Simulation summary

crystal; symmetry; method; electron effective mass [m0]
Al2GeO5; No. 58; DFT (r2SCAN); 0.43
HgAg2SiS4; No. 121; DFT (r2SCAN); 0.21
Sn3SrCs4Se9; No. 146; r2SCAN+rVV10; 0.49
C26H26N2O3S; No. 1; r2SCAN+rVV10; 12.00
Ca3Si9B36C; No. 160; DFT (r2SCAN); 0.64
SnErRbTe3; No. 11; r2SCAN+rVV10; 0.36
CuBi2SbO6; No. 14; DFT (r2SCAN); 0.90
SnLa2I2; No. 164; r2SCAN+rVV10; 0.36
CrBi2O6; No. 41; DFT (r2SCAN); 1.30
Zn5SeS4; I-4m2; DFT (r2SCAN); 0.19
Tl2ZrI4Br2; C2/m; r2SCAN+rVV10; 1.20
AgRbB2Cl8; No. 148; r2SCAN+rVV10; 1.20